Calculated properties

Calculations on a surface Zr atom (bonded to 6 O, and to Cl of the adsorbate; 0.9 Å below the adsorbate-free surface's top heavy atom) beside the adsorbed product of the step MoO2Cl2 → MoO2Cl* + Cl* on bare, unpassivated (-111) surface of the monoclinic polymorph of ZrO2 (adsorbed at an areal density of 0.75/nm²) with r2SCAN ΔSCF on r2SCAN+rVV10 geometries (remark: its lab check passed, but had no case like this; its calibration, in a metal, may not carry over; the product may have lower forms; less sure for a transition metal in a compound) yield a binding energy Eb of the zirconium 3d5/2 level with respect to the vacuum level of the surface without adsorbates (calibrated to one measured line) of 187.12 eV.